Calculated properties

MgSc2VO6 [P1, no. 1] by r²SCAN+U (remark: without LO-TO splitting) -> highest zone-center phonon 692 cm-1
ordered Ba0.5Ca0.5Te [R-3m, no. 166], mobile electrons by HSE06 + spin-orbit coupling -> Seebeck coefficient at 900 K (doping 1e+18 per cm³) -626 μV/K, Seebeck coefficient at 900 K (doping 1e+19 per cm³) -429 μV/K, Seebeck coefficient at 900 K (doping 1e+20 per cm³) -236 μV/K, Seebeck coefficient at 900 K (doping 1e+21 per cm³) -83 μV/K